{"formula": "TaN", "sg": "P-6m2, #187", "case": "Pd impurity, chemical-potential range limited by precipitation of the pure elements or by vacancies forming spontaneously, without other compounds as competing phases", "xc": "optB86b-vdW on r2SCAN geometries", "remark": "the same calculation in r2SCAN missed its lab check; this route is in doubt", "equilibrium activation energy of diffusion by N vacancies, from its most stable site (Ta-rich) [eV]": 8.55, "equilibrium activation energy of diffusion by N vacancies, from its most stable site (N-rich) [eV]": 16.55}
{"formula": "NbN", "sg": "P-6m2, #187", "case": "Sn impurity, chemical-potential range limited by precipitation of the pure elements or by vacancies forming spontaneously, without other compounds as competing phases", "xc": "RPBE on r2SCAN geometries", "remark": "the same calculation in r2SCAN missed its lab check; this route is in doubt", "equilibrium activation energy of diffusion by N vacancies, from its most stable site (Nb-rich) [eV]": 8.41, "equilibrium activation energy of diffusion by N vacancies, from its most stable site (N-rich) [eV]": 14.14}